Calculated properties

| compound | case | method | remark | result |
|---|---|---|---|---|
| bilayer of α-In2Se3-type In2S3 (fourfold side down) on α-In2Se3-type In2S3 (fourfold side up) sliding from AcBbA BaAcB to AcBbA CbBaC stacking | site order: bottom to top, uppercase = anion | LDA | not checked against measurements; a layer's own planes slip at some shifts, so it may keep its form only by symmetry; a change to the β form may be easier than sliding | sliding barrier (out of AcBbA CbBaC stacking) 20.86 meV per unit cell; sliding barrier per area (out of AcBbA CbBaC stacking) 1.647 meV/Å²; sliding barrier (out of AcBbA BaAcB stacking) 19.98 meV per unit cell |
| antiparallel-stacked HfS2 bilayer (interlayer sliding, AbC AcB → AbC BaC) | P_⊥ = 8 GPa, sites bottom → top, anions uppercase | optB86b-vdW | not checked against measurements; sensitive to the choice of valence shells | E_barrier for interlayer sliding 54.06 meV per unit cell; interlayer slip barrier per unit interface area 4.783 meV Å⁻²; maximum interlayer shear stress 1148 MPa |